Simulation summary

r²SCAN predicts that Sn2Sb3O10 (C2/m) has an average nearest-neighbor distance around Sn (CN = 6) of 2.108 Å.
r²SCAN gives PtSnV2S7Te (Cm) an average nearest-neighbor distance around Sn (CN = 6) of 2.632 Å and an average nearest-neighbor distance around V (CN = 6) of 2.459 Å.